Calculated properties

With HSE06, we obtain for the Al–C complex (AlB–CB) in h-BN (remark: some electrons of Al_B–C_B(-2) may be the host's own; the host may rearrange around Al_B–C_B(-2)) a charge-state transition level (-/2-) referenced to the VBM of 5.46 eV and a charge-state transition level (-/2-) under the CBM of 0.09 eV.

With HSE06, we obtain for interstitial O in Zn2OS (I-42d) a charge-state transition level (+/0) referenced to the VBM of 0.59 eV and a charge-state transition level (+/0) under the CBM of 1.97 eV.

With r2SCAN+rVV10 with HSE06 band edges, we obtain for Ga vacancy in InGa3As4 (P-43m) a charge-state transition level (+/-) referenced to the VBM of 0.46 eV, a charge-state transition level (+/-) under the CBM of 0.54 eV, a charge-state transition level (-/2-) referenced to the VBM of 0.48 eV, a charge-state transition level (-/2-) under the CBM of 0.52 eV, a charge-state transition level (2-/3-) referenced to the VBM of 0.64 eV and a charge-state transition level (2-/3-) under the CBM of 0.36 eV.

With HSE06, we obtain for an O-site vacancy (VO) in gallium titanium oxide (Ga4TiO8) (C2/m) (Wyckoff 4i, at 0.17 0 0.22 in direct coordinates) (remark: further charges may be stable) a charge-state transition level (2+/0) referenced to the VBM of 3.67 eV and a charge-state transition level (2+/0) under the CBM of 0.59 eV.

With DD-RSH-CAM, we obtain for H in an interstitial position (H_i) in In2O(PO4) (P-1) (remark: further charges may be stable) a charge-state transition level (+/0) referenced to the VBM of 3.57 eV, a charge-state transition level (+/0) under the CBM of 0.74 eV, a charge-state transition level (0/-) referenced to the VBM of 3.97 eV and a charge-state transition level (0/-) under the CBM of 0.34 eV.

With HSE06, we obtain for Ba-site La (LaBa) in Ba4Sb6O19 (I23) a charge-state transition level (+/0) referenced to the VBM of 2.73 eV and a charge-state transition level (+/0) under the CBM of 0.05 eV.

With HSE06, we obtain for Al on Ga's site next to a vacancy of O in β-Ga2O3 (C2/m) (remark: Al_Ga–v_O(+2) has rearranged away from the named sites) a charge-state transition level (2+/0) referenced to the VBM of 2.84 eV and a charge-state transition level (2+/0) under the CBM of 1.34 eV.

With r2SCAN with HSE06 band edges, we obtain for a Si-site vacancy (VSi) in CdSiAsP (Cc) a charge-state transition level (2-/3-) referenced to the VBM of 1.41 eV, a charge-state transition level (2-/3-) under the CBM of 0.41 eV, a charge-state transition level (3-/4-) referenced to the VBM of 1.46 eV and a charge-state transition level (3-/4-) under the CBM of 0.36 eV.

Calculations on Ta on the Zn site (TaZn) in tri-alpha-PbO2-type ZnTa2O6 with HSE06 yield a charge-state transition level (3+/+) referenced to the VBM of 4.13 eV and a charge-state transition level (3+/+) under the CBM of 0.52 eV.

Calculations on Zr-site Al (AlZr) in ordered ZrSe0.5S1.5 (C2/m) (Wyckoff 4i, at 0.25 0 0.12 in direct coordinates) with r2SCAN+rVV10 with HSE06 band edges (remark: further charges may be stable) yield a charge-state transition level (0/-) referenced to the VBM of 0.18 eV and a charge-state transition level (0/-) under the CBM of 1.16 eV.

With HSE06, we obtain for Mg-site Li (LiMg) in rubidium magnesium hydride (Rb4Mg3H10) (Cmce) (4a (0, 0, 0)) a charge-state transition level (+/-) referenced to the VBM of 2.16 eV and a charge-state transition level (+/-) under the CBM of 2.31 eV.

Calculations on O-site Cl (ClO) in cadmium zinc oxide (Cd2ZnO3) (Imm2) (crystallographic site 2b, atomic coordinates (0, 0.5, 0.72)) with HSE06 (remark: further charges may be stable) yield a charge-state transition level (+/0) referenced to the VBM of 1.25 eV and a charge-state transition level (+/0) under the CBM of 0.01 eV.

Calculations on a Si-site vacancy (VSi) in paracelsian-type SrGa2Si2O8 (site multiplicity 4, Wyckoff letter e, coordinates 0.45 0.7 0.06) with r2SCAN with HSE06 band edges yield a charge-state transition level (2+/+) referenced to the VBM of 0.73 eV, a charge-state transition level (2+/+) under the CBM of 5.24 eV, a charge-state transition level (+/0) referenced to the VBM of 1.95 eV, a charge-state transition level (+/0) under the CBM of 4.01 eV, a charge-state transition level (0/-) referenced to the VBM of 2.96 eV and a charge-state transition level (0/-) under the CBM of 3.01 eV.

Calculations on Tb-site Mg (MgTb) in M-TbTaO4 with r2SCAN with HSE06 band edges (remark: further charges may be stable; 4f levels left out) yield a charge-state transition level (3+/0) referenced to the VBM of 0.87 eV, a charge-state transition level (3+/0) under the CBM of 4.84 eV, a charge-state transition level (0/-) referenced to the VBM of 0.90 eV and a charge-state transition level (0/-) under the CBM of 4.81 eV.

With r2SCAN with HSE06 band edges, we obtain for O-site F (FO) in SrAgAsO4 (Cmcm) (8f lattice site located at 0, 0.25, 0.56) a charge-state transition level (+/-) referenced to the VBM of 1.76 eV and a charge-state transition level (+/-) under the CBM of 1.36 eV.

With DD-RSH-CAM, we obtain for an O-site vacancy (VO) in CaMg3(CO3)4 (R32) (18f lattice site located at 0.01, 0.21, 0.18) (remark: further charges may be stable) a charge-state transition level (2+/0) referenced to the VBM of 4.74 eV, a charge-state transition level (2+/0) under the CBM of 5.41 eV, a charge-state transition level (0/-) referenced to the VBM of 8.02 eV, a charge-state transition level (0/-) under the CBM of 2.12 eV, a charge-state transition level (-/2-) referenced to the VBM of 9.08 eV and a charge-state transition level (-/2-) under the CBM of 1.07 eV.

With HSE06, we obtain for P-site C (CP) in LaAs2P3 (P2_1/m) (Wyck. 4f, x/a = 0.38, y/b = 0.59, z/c = 0.02) a charge-state transition level (0/-) referenced to the VBM of 0.02 eV and a charge-state transition level (0/-) under the CBM of 0.07 eV.

Calculations on the Mg–Ta complex (MgHf–TaHf) in ferroelectric orthorhombic HfO2 with HSE06 (remark: the host may rearrange around Mg_Hf–Ta_Hf(+2); the host may rearrange around Mg_Hf–Ta_Hf(+1); a lower state of Mg_Hf–Ta_Hf(+2) may be missing) yield a charge-state transition level (2+/+) referenced to the VBM of 0.62 eV and a charge-state transition level (2+/+) under the CBM of 5.47 eV.

With HSE06, we obtain for Se on Hg's site in Mg2HgSe3 (Cc) (remark: further charges may be stable) a charge-state transition level (2+/+) referenced to the VBM of 0.39 eV, a charge-state transition level (2+/+) under the CBM of 1.81 eV, a charge-state transition level (+/0) referenced to the VBM of 0.62 eV, a charge-state transition level (+/0) under the CBM of 1.57 eV, a charge-state transition level (0/2-) referenced to the VBM of 1.87 eV and a charge-state transition level (0/2-) under the CBM of 0.33 eV.

With HSE06, we obtain for N-site C (CN) in ordered Ga0.25Al0.75N (Cm) (2a (0.44, 0, 0.76)) a charge-state transition level (3+/+) referenced to the VBM of 0.18 eV, a charge-state transition level (3+/+) under the CBM of 4.71 eV, a charge-state transition level (+/0) referenced to the VBM of 0.69 eV, a charge-state transition level (+/0) under the CBM of 4.20 eV and a charge-state transition level (0/-) under the CBM of 3.41 eV.

Calculations on P vacancy in BeZnSi2P4 (I-4) with DD-RSH-CAM yield a charge-state transition level (+/0) referenced to the VBM of 0.82 eV, a charge-state transition level (+/0) under the CBM of 1.20 eV, a charge-state transition level (0/-) referenced to the VBM of 1.34 eV and a charge-state transition level (0/-) under the CBM of 0.67 eV.

With HSE06, we obtain for H in an interstitial position (H_i) in BaSrZn2O2Se2 (P3m1) a charge-state transition level (+/-) referenced to the VBM of 2.64 eV and a charge-state transition level (+/-) under the CBM of 0.49 eV.

With HSE06, we obtain for a Zn-site vacancy (VZn) in lanthanum zinc aluminum sulfide (La3ZnAlS7) (P6_3) (remark: further charges may be stable) a charge-state transition level (2+/0) referenced to the VBM of 0.83 eV, a charge-state transition level (2+/0) under the CBM of 2.48 eV, a charge-state transition level (0/2-) referenced to the VBM of 1.09 eV and a charge-state transition level (0/2-) under the CBM of 2.22 eV.

With r2SCAN+rVV10 with HSE06 band edges, we obtain for N on Ge's site in Ba2GaGeN (P21/m) a charge-state transition level (+/0) referenced to the VBM of 0.37 eV and a charge-state transition level (+/0) under the CBM of 0.01 eV.